According to r2SCAN+rVV10, the band of the bend of OH bonded to Si (mixed with the Si-O stretch of OH bonded to Si; motion of the slab's own bonds; one mode per cell) at the reacting site before the step O-H* + Hf(MeCp)2Me(OMe) → O-Hf(MeCp)Me(OMe)* + MeCpH on hydroxylated α-cristobalite SiO2(101) (single silanols, 4.9 OH/nm²) (cell area 1.6 nm²) (remark: not checked against measurements) has an infrared intensity I⊥ (per cell, field perpendicular to the surface plane) of 2.2 km/mol.
At the r2SCAN+rVV10 level, 1L-GaSe on polar 1L-In2Te3 (α-In2Se3 type) (GaSe (2×2) rotated 30° on the six-coordinate face of the polar monolayer (√3×√3), the latter strained to match and polarized away from the interface) (remark: not checked against measurements) shows a conduction band offset ΔEc (GaSe minus polar layer) of 1.280 eV and an EC of GaSe relative to E_vac on the polar-layer side of the stack of -2.531 eV.
At the rev-vdW-DF2 level, the reaction Ru(dmbd)(CO)3* + O* → Ru(CO)3* + CH3C(CH2)C(CH3)CH2O* on Ru(10-15) (dmbd: 2,3-dimethylbutadiene) (remark: the barrier may be far too high, as the path may not begin at the reactant's lowest pose) shows a TS Ru···C distance (bond cleavage) of 2.60 Å, a C-O bond length in the transition state (forming bond) of 1.88 Å, a ν‡ (magnitude of the imaginary frequency, fixed slab) of 486 cm-1, a q_Bader(ads) at the TS of -1.75 e and a ZPVE correction to the forward barrier height of -0.04 eV.
According to CCSD(T)//ωB97X-D3(BJ), the protonolysis reaction WHBr4(g) + H2(g) → WH2Br3(g) + HBr(g) (remark: the same calculation in ωB97M-V missed its lab check on transition metals' reaction enthalpies; strong spin-orbit coupling is left out) has an enthalpy of reaction at 298 K of 67.8 kJ mol⁻¹.
At the r2SCAN+rVV10 level, the band of the Si-N stretch of NH2 bonded to Hf and Si (3 modes per cell) at the reacting site before the step N-H* + N-Hf(NH2)3* → (N)2Hf(NH2)2* + NH3 (earlier: HfCl4 binds at N-H and loses Cl as HCl, then NH3 replaces the grafted group's Cl with NH2, releasing HCl (three times)) on β-Si3N4(0001) with 6.0 NH2/nm² and 6.0 NH/nm² (cell area 1.5 nm²) (remark: such values missed their lab check in r2SCAN+rVV10) shows a harmonic frequency ω of the band's lowest-frequency mode of 787 cm-1 and a harmonic wavenumber of the highest mode in the band of 793 cm-1.
According to r2SCAN on r2SCAN+rVV10 geometries, an O atom (in C6H14O3V; bonded to V; accepting an H bond from O) of the adsorbed product of the step O-H* + VO(OiPr)3 → O-VO(OiPr)2* + iPrOH on hydroxyl-covered (0001) face of alpha-Al2O3 bearing 15.3 bridged OH groups per square nanometre (θ = 0.73 nm⁻²) (remark: the product may have lower forms) has a ground-state q_Bader(O) of -0.82 e.
At the r2SCAN with a full core hole level, an O atom (neighbours Ga at 1.83 Å (which has 4 O), Ga at 1.89 Å (5 O), Zn at 1.94 Å (4 O)) in amorphous gallium-zinc oxide (2:1 Ga:Zn) (quenched structure 6, no defects, broadening of 1 eV, energy axis shifted so the ZnO peak matches experiment) (remark: such values missed their lab check; a learned potential made the glass) shows an oxygen K-edge XAS onset (0.25 Mb cross-section threshold) of 532.81 eV, a normalized first moment of the O K-edge XAS spectrum over 528–548 eV of 538.76 eV, an O K-edge NEXAFS peak position (1st of 2) of 534.5 eV and an energy of the 2nd of 2 peaks in the O K-edge XANES of 544.7 eV.
At the detailed balance with unit sticking on optB88-vdW//rev-vdW-DF2 level, a CH3NCHC(CH2)OH surface species on NiSi(010) with Ni and Si in the outermost layer (axis lengths b < a < c) (remark: the same calculation in rev-vdW-DF2 missed its lab check on binding energies) shows a log10 of the desorption rate constant in s⁻¹ at 200 °C of -8.9, a log10 of the desorption rate constant in s⁻¹ at 300 °C of -4.0 and a log10 of the desorption rate constant in s⁻¹ at 400 °C of -0.6.
According to r2SCAN, an extra Ir atom in amorphous SiOₓ with x = 1.5 (charge +1, mean over cells) (remark: the glass is a bond-switching model; an electronic state is unsure) has a total magnetic moment at the transition state of migration of 0.0 μ_B, a distance from Ir to its nearest atom at the transition state of migration of 2.05 Å and a glass strain energy at the top of the migration barrier of 4.01 eV.
At the HSE06 level, an O vacancy with added F near the interface of amorphous Al2O3 on amorphous SiO2 (2.6 Å into the amorphous Al2O3 from interface 1) (remark: one site in one model; includes a wider rearrangement of the stack; not checked against measurements) shows an Eb (positive if bound) vs. interstitial F 5.1 Å into amorphous Al2O3, EF at the conduction band minimum of amorphous Al2O3 of -0.15 eV.
At the HSE06 at r2SCAN's lattice level, a nearest-neighbor Al_Ge–P_Ge pair in quartz-type GeO2 (charge 0, C1 symmetry, local vibrational mode: the 2nd highest of 12, mainly a stretch of O-P) (remark: its lab check passed, but had no case like this) shows a mode frequency (harmonic) of 1092 cm-1.
According to LAK on r2SCAN geometries, a Ga atom (bonded to 6 O at 1.89 to 2.12 Å) in amorphous Ga-Zn oxide (Ga:Zn = 5:1) (defect-free, quenched sample 8) (remark: such values missed their lab check; a learned potential made the glass; the sign means little, as η is near 1) has a ⁷¹Ga quadrupolar coupling constant C_Q of -16.7 MHz.